## m-HfO₂, tin atom occupying a hafnium lattice site next to an aluminum atom occupying a hafnium lattice site, energetically preferred configuration in each charge state
r²SCAN results
remark: not checked against measurements
relaxation volume (charge state -3, electron reservoir at the VBM): 14.1 Å^3
trace of the relaxation volume tensor for q = -3, E_F at the CBM: 11.5 Å^3
change in formation energy per unit tensile biaxial strain in the (001) plane for charge state -3 with the Fermi level at the valence band maximum: -152 meV/%
dE_f/dε (uniaxial stress ∥ [100], tensile ε > 0, q = -3, E_F = E_VBM): -212 meV/%

## sapphire (Al₂O₃), interstitial manganese atom, at the lowest point of the migration energy curve
r²SCAN results
remark: a rival form or path lies close; not checked against measurements
relaxation volume (charge state +1, electron reservoir at the VBM): 10.2 Å^3
trace of the relaxation volume tensor for q = +1, E_F at the CBM: 18.2 Å^3

## 4H-SiC, sulfur atom occupying a carbon lattice site next to an oxygen atom occupying a carbon lattice site, energetically preferred configuration in each charge state
HSE results
remark: not checked against measurements
relaxation volume (charge state +2, electron reservoir at the VBM): 10.4 Å^3
trace of the relaxation volume tensor for q = +2, E_F at the CBM: 11.2 Å^3
change in formation energy per unit tensile biaxial strain in the (001) plane for charge state +2 with the Fermi level at the valence band maximum: -337 meV/%
dE_f/dε for uniaxial stress ∥ [100] (ε > 0 in tension, q = +2, E_F = E_VBM, min. over orientations): -266 meV/%
max. dE_f/dε over orientations (uniaxial stress ∥ [100], tensile ε > 0, q = +2, E_F = E_VBM): -47 meV/%